Computed values

Calculations on the gas-phase reaction SiMe3F → SiMe2F + Me with a collision-limit estimate on PBE0-D3(BJ) (remark: not checked against measurements) yield a log10 of an upper bound on the high-pressure rate constant in s⁻¹ (200 °C) of -23.3, a log10 of an upper bound on the high-pressure rate constant in s⁻¹ (300 °C) of -16.0 and a log10 of an upper bound on the high-pressure rate constant in s⁻¹ (400 °C) of -10.8.

With a collision-limit estimate on ωB97M(2)//PBE0-D3(BJ), we obtain for the gas-phase reaction AlPhCl2 → AlCl2 + Ph (remark: not checked against measurements) a log10 of an upper bound on the high-pressure rate constant in s⁻¹ (200 °C) of -24.6, a log10 of an upper bound on the high-pressure rate constant in s⁻¹ (300 °C) of -16.9 and a log10 of an upper bound on the high-pressure rate constant in s⁻¹ (400 °C) of -11.5.

With a collision-limit estimate on ωB97M(2)//PBE0-D3(BJ), we obtain for the gas-phase reaction ZrCp2H2 → ZrCp2H + H (remark: not checked against measurements) a log10 of an upper bound on the high-pressure rate constant in s⁻¹ (200 °C) of -14.6, a log10 of an upper bound on the high-pressure rate constant in s⁻¹ (300 °C) of -9.0 and a log10 of an upper bound on the high-pressure rate constant in s⁻¹ (400 °C) of -5.1.

Calculations on the gas-phase reaction ZrCl3(O2CH) → ZrCl3 + O2CH with a collision-limit estimate on PBE0-D3(BJ) (remark: not checked against measurements) yield a log10 of an upper bound on the high-pressure rate constant in s⁻¹ (200 °C) of -34.7, a log10 of an upper bound on the high-pressure rate constant in s⁻¹ (300 °C) of -25.3 and a log10 of an upper bound on the high-pressure rate constant in s⁻¹ (400 °C) of -18.8.

With a collision-limit estimate on CCSD(T)//PBE0-D3(BJ), we obtain for the gas-phase reaction YCp2(NEtMe) → YCp2 + NEtMe (remark: not checked against measurements; the program warned about an electronic state) a log10 of an upper bound on the high-pressure rate constant in s⁻¹ (200 °C) of -19.2, a log10 of an upper bound on the high-pressure rate constant in s⁻¹ (300 °C) of -12.3 and a log10 of an upper bound on the high-pressure rate constant in s⁻¹ (400 °C) of -7.5.

With a collision-limit estimate on ωB97M(2)//PBE0-D3(BJ), we obtain for the gas-phase reaction [CoI2]2 → 2 CoI2 (remark: not checked against measurements; a ground state's spin is unsure; spin-orbit coupling is treated only roughly) a log10 of an upper bound on the high-pressure rate constant in s⁻¹ (200 °C) of 2.2, a log10 of an upper bound on the high-pressure rate constant in s⁻¹ (300 °C) of 4.9 and a log10 of an upper bound on the high-pressure rate constant in s⁻¹ (400 °C) of 6.8.

With a collision-limit estimate on PBE0-D3(BJ), we obtain for the gas-phase reaction WCp(CO)2(NO) → WCp(CO)(NO) + CO (remark: not checked against measurements; a ground state's spin is unsure) a log10 of an upper bound on the high-pressure rate constant in s⁻¹ (200 °C) of -11.8, a log10 of an upper bound on the high-pressure rate constant in s⁻¹ (300 °C) of -6.5 and a log10 of an upper bound on the high-pressure rate constant in s⁻¹ (400 °C) of -2.9.

Calculations on the gas-phase reaction BiH2Cl → BiH2 + Cl with a collision-limit estimate on CCSD(T)//PBE0-D3(BJ) (remark: not checked against measurements) yield a log10 of an upper bound on the high-pressure rate constant in s⁻¹ (200 °C) of -15.7, a log10 of an upper bound on the high-pressure rate constant in s⁻¹ (300 °C) of -10.2 and a log10 of an upper bound on the high-pressure rate constant in s⁻¹ (400 °C) of -6.3.